DFT results

Crystal	Space group	System	Theory	Result
Pt3P2	Ibam	compare: mixture	LDA	volume in LDA 14.96 Å³ per atom; formation energy in LDA -0.453 eV per atom
LiZn2GaO4	Pc	compare: mixture	RPBE	band gap in RPBE 1.92 eV